DFT results

Q: What does DFT (r2SCAN) give for Sc2Rh6C (Fm-3m)?
A: The elastic constant (C11) is 332 GPa, the elastic constant (C12) is 167 GPa and the elastic constant (C44) is 122 GPa.

Q: What does r2SCAN+U shifted to the HSE06 gap give for Sr2VF6 (P21/c)?
A: The refractive index at 589 nm (at 12° from c) is 1.50, the refractive index at 589 nm (at 45° from a) is 1.52 and the refractive index at 589 nm (along b) is 1.52.

Task: estimate the r2SCAN+U result for MoNbSr2O6 (C2/m).
Answer: elastic constant (C11) 291 GPa, elastic constant (C12) 90.1 GPa, elastic constant (C13) 126 GPa, elastic constant (C22) 277 GPa, elastic constant (C23) 129 GPa and elastic constant (C33) 273 GPa

Q: What does r2SCAN+rVV10 give for NpAc2K2S6 (C2/m)?
A: The effective density of valence states at 300 K is 3.1e+20 per cm³, the distance to the next valence band of its spin is 0.01 eV and the distance to the valence top of the other spin is 0.62 eV.

Q: What does DFT (r2SCAN) give for LaNaSiS4 (P21)?
A: The energy above hull is 0.0 meV/atom, the cohesive energy is 4.69 eV/atom and the density is 3.12 g/cm³.

Q: What does DFT (r2SCAN) give for WZrB2 (Amm2)?
A: The mean Bader basin volume (Zr) is 11.9 Å³, the mean Bader basin volume (W) is 15.9 Å³ and the mean Bader basin volume (B) is 9.5 Å³.

Q: What does DFT (r2SCAN) give for Rh3Sr (R-3m)?
A: The width of hyperbolic range is 0.00 eV and the mean interband ε2 from 800 to 2500 nm is 60.

Q: What does DFT (r2SCAN) give for Sb-121 Mossbauer data on BiCs3Sb2O6 (P-3m1)?
A: The isomer shift against InSb (Sb) is 0.13 mm/s, the quadrupole coupling (Sb) is 11.55 mm/s, the field gradient Vzz (Sb) is -26.3 ×10²¹ V/m² and the field gradient's asymmetry (Sb) is 0.00.

Task: estimate the DFT (r2SCAN) result for CdTb (Pm-3m).
Answer: site moments without 4f moments (Tb) 0.05 μB

Q: What does DFT (r2SCAN) give for the 119Sn Mössbauer spectrum of MgIn2Sn (P4/mmm)?
A: The isomer shift against CaSnO3 or SnO2 (Sn) is 2.62 mm/s, the quadrupole splitting (Sn) is -0.97 mm/s, the field gradient Vzz (Sn) is 11.7 ×10²¹ V/m² and the field gradient's asymmetry (Sn) is 0.00.

Task: estimate the hybrid DFT (HSE06) result for (NH4)2PtCl6 (Fm-3m).
Answer: computed least direct gap 3.02 eV, computed band gap with spin-orbit coupling 2.91 eV and computed least direct gap with spin-orbit coupling 2.91 eV

Task: estimate the DFT (r2SCAN) result for AgMg3La (Pnma).
Answer: resistivity times mean free path along worst axis 38.6 ×10⁻¹⁶ Ω m²